Computed values

When Ag₂AlInO₄ (P3̄m1, #164) is calculated with Boltzmann equation in r2SCAN, the wave-like tunneling fraction of the lattice thermal conductivity at room temperature from the Boltzmann transport equation with r2SCAN is 1.44 %, the max/min LTC anisotropy at room temperature (DFT-r2SCAN + BTE) is 1.25, the smallest eigenvalue of the κ_L tensor at room temperature (r2SCAN-BTE) is 14.25 W m⁻¹ K⁻¹, the mean fractional phonon linewidth at room temperature from r²SCAN Boltzmann transport calculations is 2.00 % and the average κ_L (r2SCAN, 300 K) is 15.5 W m⁻¹ K⁻¹.